Computed values

Ca1 Ni3 Sn2 (P6_3/mmc) was studied in r²SCAN, where its mean atoms-in-molecules (AIM) charge on Ca equals 1.40 e, its mean atoms-in-molecules (AIM) charge on Ni equals -0.34 e and its mean atoms-in-molecules (AIM) charge on Sn equals -0.19 e.
Cu1 Mn1 Zr4 (P4/mcc) was studied in r²SCAN, where its mean atoms-in-molecules (AIM) charge on Zr equals 0.67 e, its mean atoms-in-molecules (AIM) charge on Mn equals -1.30 e and its mean atoms-in-molecules (AIM) charge on Cu equals -1.37 e.
K3NaMg2Cl8 (P-3m1) was studied in r2SCAN+rVV10, where its mean atoms-in-molecules (AIM) charge on K equals 0.89 e, its mean atoms-in-molecules (AIM) charge on Na equals 0.88 e, its mean atoms-in-molecules (AIM) charge on Mg equals 1.72 e and its mean atoms-in-molecules (AIM) charge on Cl equals -0.87 e.
Cu1 Ta2 W1 (P4/mmm) was studied in r²SCAN, where its mean atoms-in-molecules (AIM) charge on Ta equals 0.80 e, its mean atoms-in-molecules (AIM) charge on W equals -0.77 e and its mean atoms-in-molecules (AIM) charge on Cu equals -0.83 e.
Within r2SCAN+U, C1 Mn1 Na2 O7 Si1 (P2_1/m) is found to have a mean atoms-in-molecules (AIM) charge on Na of 0.90 e, a mean atoms-in-molecules (AIM) charge on Mn of 2.05 e, a mean atoms-in-molecules (AIM) charge on Si of 3.31 e, a mean atoms-in-molecules (AIM) charge on C of 2.39 e and a mean atoms-in-molecules (AIM) charge on O of -1.36 e.
Within r2SCAN+rVV10, Mo1 S4 Ta1 (Cmm2) is found to have a mean atoms-in-molecules (AIM) charge on Ta of 1.89 e, a mean atoms-in-molecules (AIM) charge on Mo of 1.30 e and a mean atoms-in-molecules (AIM) charge on S of -0.80 e.
I3 K2 Tl1 (Immm) was studied in r2SCAN+rVV10, where its mean atoms-in-molecules (AIM) charge on K equals 0.83 e, its mean atoms-in-molecules (AIM) charge on Tl equals 0.59 e and its mean atoms-in-molecules (AIM) charge on I equals -0.75 e.
RbKCrS3 (C2/c) was studied in r2SCAN+rVV10, where its mean atoms-in-molecules (AIM) charge on Rb equals 0.82 e, its mean atoms-in-molecules (AIM) charge on K equals 0.81 e, its mean atoms-in-molecules (AIM) charge on Cr equals 1.43 e and its mean atoms-in-molecules (AIM) charge on S equals -1.02 e.
Within r²SCAN, Cu1 Ga1 Ni1 Pt1 (F-43m) is found to have a mean atoms-in-molecules (AIM) charge on Ni of 0.04 e, a mean atoms-in-molecules (AIM) charge on Pt of -0.96 e, a mean atoms-in-molecules (AIM) charge on Cu of 0.23 e and a mean atoms-in-molecules (AIM) charge on Ga of 0.69 e.
Within r²SCAN, Ge2 Pd8 Se1 (C2/m) is found to have a mean atoms-in-molecules (AIM) charge on Pd of -0.11 e, a mean atoms-in-molecules (AIM) charge on Ge of 0.55 e and a mean atoms-in-molecules (AIM) charge on Se of -0.18 e.
Within r²SCAN, Sc4Ni2Ru (R-3m) is found to have a mean atoms-in-molecules (AIM) charge on Sc of 1.41 e, a mean atoms-in-molecules (AIM) charge on Ni of -1.92 e and a mean atoms-in-molecules (AIM) charge on Ru of -1.81 e.
Al1 Cu2 Pt1 Sc4 (R-3m) was studied in r²SCAN, where its mean atoms-in-molecules (AIM) charge on Sc equals 1.51 e, its mean atoms-in-molecules (AIM) charge on Pt equals -2.42 e, its mean atoms-in-molecules (AIM) charge on Cu equals -1.26 e and its mean atoms-in-molecules (AIM) charge on Al equals -1.07 e.
Within r2SCAN+U, nickel(II) titanate (NiTiO3) (P1) is found to have a mean atoms-in-molecules (AIM) charge on Ni of 1.36 e, a mean atoms-in-molecules (AIM) charge on Ti of 2.35 e and a mean atoms-in-molecules (AIM) charge on O of -1.24 e.
TaRhIrPt (Pmmm) was studied in r²SCAN, where its mean atoms-in-molecules (AIM) charge on Ta equals 1.75 e, its mean atoms-in-molecules (AIM) charge on Rh equals -0.32 e, its mean atoms-in-molecules (AIM) charge on Ir equals -0.68 e and its mean atoms-in-molecules (AIM) charge on Pt equals -0.75 e.
Within r²SCAN, Ba3HfRu2O9 (P63/mmc) is found to have a mean atoms-in-molecules (AIM) charge on Ba of 1.61 e, a mean atoms-in-molecules (AIM) charge on Hf of 2.64 e, a mean atoms-in-molecules (AIM) charge on Ru of 1.74 e and a mean atoms-in-molecules (AIM) charge on O of -1.22 e.
Within r2SCAN+rVV10, As1 Na3 Sb2 Sr2 Yb1 (Amm2) is found to have a mean atoms-in-molecules (AIM) charge on Na of 0.77 e, a mean atoms-in-molecules (AIM) charge on Sr of 1.36 e, a mean atoms-in-molecules (AIM) charge on Yb of 1.32 e, a mean atoms-in-molecules (AIM) charge on Sb of -2.10 e and a mean atoms-in-molecules (AIM) charge on As of -2.16 e.